{"formula": "Si(100)-(2×1), with one H on each dimer atom", "case": "reaction AcOH → OAc* + H* (by O-H scission, opening one of the surface's Si-Si bonds; AcOH = acetic acid), 1.18 nm² cell", "xc": "r2SCAN+rVV10", "H–Si separation at the saddle point for the bond that forms [Å]": 2.28, "O–Si separation at the saddle point for the bond that forms [Å]": 1.86, "d_TS(O–H) of the bond cleaved in the reaction [Å]": 1.02, "transition-state distance of the cleaved Si-Si bond [Å]": 3.12, "lower bound on ν_imag of the transition state [cm⁻¹]": 135}